Computed values

At the DFT (PBEsol) level, the band of the bend of OH bonded to two Hf (mixed with the antisymmetric Hf-O stretch of OH bonded to two Hf; the 3rd highest in wavenumber of 4 such; one mode per cell) at the reacting site after the step O-H* + HfCl4 → O-HfCl3* + HCl on amorphous HfO2 surface model (OH coverage = 6.7 nm⁻²) (A_cell = 1.2 nm²) (remark: not checked against measurements; one small patch, and a learned potential made the glass; the product may have lower forms; rough, from few k-points) shows an in-plane infrared intensity Ix + Iy per cell of 43 km/mol.

According to r2SCAN meta-GGA, F diffusion along the Σ3 (110) twist grain boundary in bcc W (remark: this method missed its lab check) has a diffusion activation energy along [1-12], including any defect formation of 1.02 eV, a diffusion activation energy along [1-1-1], including any defect formation of 1.05 eV, an activation energy in the easiest direction minus the bulk value of 0.06 eV and an Ea,gb(min) − Ea,bulk + ΔE_seg of -1.01 eV.

According to r2SCAN molecular dynamics, one impact of a neutral 50 eV Ar atom on H/Si(100)-(2×1) (two H per dimer, one on each atom) (incident 55° off normal, on a line 1.74 Å from H 1.4 Å above the top and 0.54 Å from H 1.4 Å above the top, slab at 0 K, depth measured down from the highest host atom, negative above it) (remark: one trajectory, not a mean) has a projectile dNN (t = 26.1 fs) of 1.85 Å, a projectile dNN (t = 30.4 fs) of 1.75 Å, a projectile dNN (t = 38.3 fs) of 1.59 Å, a projectile dNN (t = 55.4 fs) of 2.37 Å, a projectile dNN (t = 87.4 fs) of 2.16 Å and a projectile dNN (t = 134.7 fs) of 2.56 Å.

According to LAK on r2SCAN geometries, an O atom (bonded to 2 In and 1 Zn at 2.03 to 2.13 Å) in amorphous In-Zn mixed oxide with a molar In-to-Zn ratio of 2:1 (quenched sample no. 8, free of defects) (remark: such values missed their lab check; a learned potential made the glass) has a nuclear quadrupole coupling constant C_Q of ¹⁷O of -4.11 MHz.

According to ωB97X-D3(BJ), the transition state of the gas-phase abstraction Ni(tmeda)Cl2 + NH2 → Ni(CH3N(CH3)CH2CHN(CH3)CH3)Cl2 + NH3 (doublet path; tmeda: tetramethylethylenediamine) (remark: spin-contaminated) has a r_C–H (breaking bond) of 1.21 Å, a MBO of the breaking C–H bond of 0.68, a forming N–H bond length of 1.49 Å and a Mayer bond order of the developing nitrogen–hydrogen bond of 0.30.

According to rev-vdW-DF2 + harmonic transition-state theory, outward diffusion of B at the ferromagnetic Ni(100) surface (1.8 B atoms/nm², from its most stable site 2.15 to 4.3 Å deep to that up to 2.15 Å deep) (remark: not checked against measurements; a whole plane shifted sideways, so it may depend on the slab's size; the saddle leads to a state with a displaced host atom) has a rate constant at 200 °C expressed as log₁₀(k/s⁻¹) of 4.0, a rate constant at 300 °C expressed as log₁₀(k/s⁻¹) of 5.6 and a rate constant at 400 °C expressed as log₁₀(k/s⁻¹) of 6.7.

According to r2SCAN with semicore states, an O atom (bonded to 4 In at 2.13 to 2.34 Å) in amorphous In-Ga mixed oxide with a molar In-to-Ga ratio of 1:2 (quenched sample no. 6, free of defects) (remark: such values missed their lab check; a learned potential made the glass) has a nuclear quadrupole coupling constant C_Q of ¹⁷O of -3.04 MHz.

According to harmonic transition-state theory on rev-vdW-DF2, the reaction Mo((CH3)3CN)2Cl2* → Mo((CH3)3CN)2Cl* + Cl* on Mo(110) precovered with 6.8 Cl per nm² (1.75 nm² cell) (remark: this method missed its lab check on clean surfaces' barriers; a ligand has nearly left the adsorbed molecule; an earlier saddle may be higher; may be too fast, as any rise to the separated fragments isn't counted) has a log10 kf(200 °C) in s⁻¹ of 9.5, a log10 kf(300 °C) in s⁻¹ of 10.1 and a log10 kf(400 °C) in s⁻¹ of 10.5.

At the ωB97M-V/C-PCM//B3LYP-D4 with no outer waters level, the binding of neutral C6H15NO3 to [Zr(OH)4(H2O)2] in water yielding [Zr(C6H12NO3)(OH)(H2O)] and 4 H2O (ligand, in any protonation state: triethanolamine) (remark: not checked against measurements, and ωB97M-V/SMD's mean absolute error on binding constants is 9.3 log units) shows a log K at 25 °C of 6.5.

At the r2SCAN+rVV10 level, the band of the Si-O stretch of OH bonded to Si (the higher in wavenumber of 2 such; one mode per cell) at the reacting site after the step O-H* + HfCp(NMe2)3 → O-Hf(C5H5)(NMe2)2* + HNMe2 on α-cristobalite SiO2(101) with 4.9 single silanols per nm² (1.6 nm² cell) (remark: not checked against measurements; the product may have lower forms) shows an IR intensity per cell with the field normal to the surface of 87 km/mol.

According to r2SCAN+rVV10, the band of the rock of CH3 bonded to N (the 2nd highest in wavenumber of 4 such; one mode per cell) at the reacting site after the step Hf(NMe2)4 → Hf(NMe2)3* + NMe2* on pristine Ir(111) (A_cell = 1.0 nm²) (remark: not checked against measurements; the product may have lower forms) has an IR intensity per cell with the field normal to the surface of 0.4 km/mol.

According to r2SCAN meta-GGA, an O vacancy near the interface of HfO2/SiO2 on Si(001) (0.8 Å into the amorphous SiO2 from interface 3, the second interface of SiO2 with HfO2, at a site bonded to 2 Hf + 1 Si) (remark: one site in one model; one charge is only metastable; the defect moves or rebonds away from this site; not converged with the cell's size; the same calculation in HSE06 missed its lab check) has a thermodynamic transition level ε(+2/0) relative to the Si valence band maximum of -0.45 eV and a thermodynamic transition level ε(+1/0) relative to the Si valence band maximum of -1.11 eV.

At the RPBE level, Zr substituting for Al at the Σ3 (111)[1-10] symmetric tilt grain boundary in IrAl with the CsCl structure (area per solute atom of 0.62 nm²) (remark: not checked against measurements; the fracture surfaces are metastable) shows a Δ(2γ_int) per solute atom in the Rice-Wang model, solute at its most stable site on either fracture surface (negative = embrittling) of 0.83 eV.

At the ωB97M-V/SMD//B3LYP-D4 level, the aqueous oxidation of the Si-H bond of Si(GeH3)3-H (a SiGe cluster model) by H2O2 with NH3 (microsolvated by 3 additional waters, 1 M etchant with its components preassociated, oxidation via a stepwise route) (remark: this method missed its lab check; the change with temperature is unreliable; probably too high, as this functional overestimates saddles with a long O-O bond) shows an effective activation Gibbs energy at 80 °C (maximum rise above the lowest preceding minimum, reactants included) of 131.6 kJ/mol and a per-bond log10 TST rate (rate in s⁻¹) for 1 M preassociated etchant at T = 80 °C of -6.6.

At the LAK on r2SCAN geometries level, a Ga atom (bonded to 5 O; 2.48 Å from the defect) at interstitial H (charge -1; as a hydroxyl; nearest metals Zn at 2.4 Å, Ga at 2.5 Å, In at 2.6 Å, Zn at 2.7 Å and Zn at 2.7 Å) in amorphous oxide with a metal composition of In:Ga:Zn = 1:4:1 (remark: such values missed their lab check; a learned potential made the glass; it may ionize in a larger cell; metals trap two of the electrons, and in HSE06 such forms are almost never as stable as charge +1) shows a ⁷¹Ga QCC (C_Q) of -25.6 MHz.

At the PBEsol on HSE06 geometries level, Cl on O's site next to Ge on Al's site in alpha-Al2O3 (R-3c) (charge +1, spin 1/2, about C1 symmetry, nucleus: O with 3 Al at 1.85 to 2.01 Å and 1 Ge at 2.18 Å, 2.18 Å from the atom with the most spin) (remark: this charge is never the stable one; the sign means little, as η is near 1) shows a nuclear quadrupole coupling constant of ¹⁷O of -1.76 MHz.

At the r2SCAN meta-GGA level, an unsupported (110) film with a thickness of 1.13 nm, made of cubic cobalt disilicide (Fm-3m) (6-atomic-layer slab, ordered Cl adsorption on the top side at a coverage of 5 × 10¹⁴ atoms/cm², conduction along [1-10] at 300 K) (remark: not checked against measurements) shows a G_ball/W (ΔEF = -0.2 eV) of 7.14 G₀/nm, a G_ball/W (ΔEF = -0.1 eV) of 7.70 G₀/nm, a G_ball/W (ΔEF = +0.1 eV) of 8.99 G₀/nm and a G_ball/W (ΔEF = +0.2 eV) of 9.29 G₀/nm.

According to r2SCAN+rVV10, a gain peak (mostly the antisymmetric deformation of CH3 bonded to N) in the infrared difference spectrum (after less before, reacting groups only, field normal to the surface, 20 cm-1 line width) of the step N-H* + Hf(NMe2)4 → N-Hf(NMe2)3* + HNMe2 on amorphous Si3N4 slab bearing 4.3 NH2 and 4.3 NH per square nanometer of surface (A_cell = 1.2 nm²) (remark: not checked against measurements; one small patch, and a learned potential made the glass; the product may have lower forms) has an IR band strength gained per cell, quoted for a single line with the same peak height of 7.5 km/mol.

According to PBEsol ΔSCF on r2SCAN+rVV10 geometries, a surface O atom (bonded to 2 Y, and to Si of the adsorbate; 0.2 Å above the adsorbate-free surface's top heavy atom) beside the adsorbed product of the step O-H* + SiH3(NiPr2) → O-SiH3* + HNiPr2 on hydroxylated cubic bixbyite Y2O3(111) (3.1 bridging OH/nm²) (surface coverage 0.52 nm⁻²) (remark: its lab check passed, but had no case like this; the product may have lower forms) has an O 1s BE (vs. E_vac of the adsorbate-free surface, one-point calibration to experiment) of 534.96 eV and a XPS chemical shift of O 1s from the substrate component of 1.81 eV.

According to r2SCAN meta-GGA, a Si dangling bond (backed by two Si and one Ge, a centre of the Pb family) with added Cl near the interface of SiO2 on Si0.5Ge0.5(001) strained to Si (0.9 Å into the Si0.5Ge0.5 from interface 1) (remark: one site in one model; the site was built around H, so may be tight; a lower structure may be missing; not checked against measurements) has a defect passivation energy with a reservoir of Cl2 molecules and a mid-gap Fermi level in Si0.5Ge0.5 (negative for an exothermic reaction) of -2.54 eV and a passivation energy ΔE_pass with HCl as precursor and 1/2 H2 as by-product (negative = exothermic), EF at midgap of Si0.5Ge0.5 of -1.58 eV.

According to RPBE//r2SCAN+rVV10, the etch step (*GeH)(*Si)2Si(OH) + HF(g) + HF(g) → (*GeH)(*Si)2SiF + HF(g) + H2O(g) (HF replacing OH, with a second HF as the proton's relay) on OH/H-terminated Si0.5Ge0.5(100) (OH on Si and H on Ge in each dimer, alternating sides of the row) (initial coordination shell of Si: O at 1.66 Å, two Si at 2.35 and 2.36 Å, Ge at 2.47 Å, rupture of the 1.66 Å bond, supercell area 1.22 nm²) (remark: not checked against measurements; one random arrangement of the alloy) has a co-adsorption energy of the two reactant molecules (negative if bound) of -0.68 eV, an overall reaction energy (isolated reactants to isolated products) of -0.45 eV, a final-state energy relative to the separated reactants (products still adsorbed) of -0.61 eV and a ΔE for desorbing both volatile reaction products of 0.16 eV.

According to PBEsol ΔSCF on r2SCAN+rVV10 geometries, a surface Zr atom (bonded to 6 O, and to O of the adsorbate; 1.6 Å below the adsorbate-free surface's top heavy atom) beside intact adsorbed butanal on hydroxylated monoclinic ZrO2(-111) surface (4.5 bridging OH/nm²) (surface coverage 0.75 nm⁻²) (remark: its lab check passed, but had no case like this; its calibration, in a metal, may not carry over; a bond of the surface opens; less sure for a transition metal in a compound) has a Zr 3d5/2 BE (vs. E_vac of the adsorbate-free surface, one-point calibration to experiment) of 185.72 eV.

According to r2SCAN+rVV10, an isolated slab with 6 metal-atom layers built from bulk ferroelectric Pca21 HfO2 in the (100) orientation (polar c axis, 1×2 surface cell (51 Å²), unpassivated, 1 Mg_Hf + 1 V_O per cell, Mg in the surface cation layer) (remark: not checked against measurements; the doped film is only metastable) has a Mg incorporation energy from rock salt MgO with monoclinic HfO2 formed of 0.272 eV per Mg and a change in vacuum-level offset upon doping (face nearer the dopants minus far face) of -0.01 eV.

At the r2SCAN meta-GGA level, interstitial O near the interface of SiO2 on the polar faces of Al0.25Ga0.75N (2.4 Å into the Al0.25Ga0.75N from interface 2, the N face, (000-1), of Al0.25Ga0.75N against SiO2, bonded to 2 Al + 2 Ga at charge +2, bonded to 2 Al + 1 Ga at charge -2) (remark: one site in one model; a metastable level in HSE06; includes a wider rearrangement of the stack; not converged with the cell's size; an unsure charge correction; the same calculation in HSE06 missed its lab check) shows an E(-1/-2) − EV, with EV of Al0.25Ga0.75N of 1.47 eV.